First-principles data

We ran DFT-PBEsol on Ca2ZnF6 (space group P-3m1) and found that its stiffness matrix element C33 is 160.4 GPa, its stiffness matrix element C44 is 44.13 GPa, its Poisson's ratio νH in the Hill approximation is 0.339, its longitudinal sound velocity vl (polycrystalline) is 5.868 km/s, its transverse wave speed cT in a polycrystalline solid is 2.894 km/s and its θD from the mean sound velocity is 427.1 K.